Task: estimate the DFT (r2SCAN) result for the (001) tetragonal MgZnSi₂As₄ surface (I4̄) (terminated by half a plane of As over MgSi, from the bulk band edges).
Answer: electron affinity 3.96 eV

Task: estimate the DFT (r2SCAN) result for the (001) surface of wadsleyite (Mg2SiO4) (Imma) (ending in half a plane of Mg4O4 over 2 O, from the bulk band edges).
Answer: valence band maximum below the vacuum level 7.34 eV

Q: What does DFT (r2SCAN) give for a dilute Hf solute in TiW7 (P4/mmm) (remark: it replaces Ti)?
A: The solution energy at the solubility limit is 0.72 eV and the change in volume on solute incorporation is 4.2 Å³ per solute atom.

Task: estimate the hybrid DFT (HSE06) result for the point defect Cl_O in topaz-type Al₂GeO₄F₂ (multiplicity 4, Wyckoff letter c, fractional position 0.03, 0.25, 0.28).
Answer: (0/+) donor level above the valence band 4.70 eV, donor ionization energy (0/+) 1.76 eV, acceptor ionization energy (-/0) 5.08 eV and (-/0) acceptor level below the conduction band 1.39 eV

Task: estimate the r2SCAN+U result for a randomly substituted solid solution of BaMo₀.₂Zr₀.₈(PO₄)₂ (C2/m).
Answer: average sphere-integrated spin moment magnitude per Mo atom 1.11 μB

Q: What does DFT (r2SCAN) give for the (112) surface of Zr3SnO8 (I-42m) (ending in 2 O over O and, on the other side, ending in O over O and 2 O)?
A: The mean surface excess energy per unit area is 1.30 J m⁻², the offset of occupied surface levels above the VB edge is 0.52 eV, the bulk CBM minus lowest unoccupied surface-state energy is 1.05 eV and the directionally averaged mean tensile surface stress f is 5.3 N/m.

Task: estimate the r2SCAN+rVV10 result for the (1-11) surface of C16H12NiO12 (P-1) (ending in H2O (out of H2O2) over half a plane of H, O (out of H2O2) and H2O).
Answer: m_loc of the uppermost Ni sites 1.68 μB

Task: estimate the DFT (r2SCAN) result for the (211) skutterudite LaPt₄Ge₁₂ surface (terminated by Ge over LaPt₂).
Answer: workfunction 4.17 eV

Q: What does hybrid DFT (HSE06) give for Ar migration by the interstitial mechanism in CdTe (F-43m) (zinc-blende, charge 0)?
A: The 3D migration barrier is 0.85 eV.

Q: What does r2SCAN+rVV10 give for monoclinic Ag₂CdP₂S₆ (C2/c)?
A: The energy above the hull (EAH) is 0.0 meV per atom, the cohesion energy is 3.41 eV atom⁻¹ and the calculated density is 4.11 g cm⁻³.

Task: estimate the DFT (r2SCAN) result for the (100) cubic YRuGa₃ surface (Pm3̄m) (terminated by Y₂RuGa over 4 Ga).
Answer: workfunction 3.32 eV

Task: estimate the DFT (r2SCAN) result for the (102) surface of Pd4Se (P-421c) (ending in Pd over Se).
Answer: displacement of surface palladium atoms away from the middle of the slab -0.60 angstrom

Q: What does DFT (r2SCAN) give for a dilute Se solute in Co2Al9 (P21/c) (remark: it replaces Al; with a chemical potential of -0.06 eV for the replaced atom)?
A: The solution energy referenced to the solute's elemental chemical potential is 0.53 eV.

Q: What does r2SCAN+U give for the (10-10) surface of CoCO3 (R-3c) (ending in O over CoCO)?
A: The bulk CBM minus lowest unoccupied surface-state energy is 0.26 eV and the mean in-plane tensile surface stress is 0.2 N/m.

Q: What does hybrid DFT (HSE06) give for a Be_Ga-N_O pair in β-gallium(III) oxide (remark: the host may rearrange around Be_Ga–N_O(+3))?
A: The pairing energy ((Be_Ga-N_O)³⁺ formed from Be_Ga⁰ + N_O³⁺, > 0 is attractive) is 2.16 eV.

Task: estimate the hybrid DFT (HSE06) result for the (011) pseudo-scheelite cesium perrhenate surface (terminated by half a plane of O over Re, half a plane of O and O, from the bulk band edges).
Answer: valence band maximum below the vacuum level 9.68 eV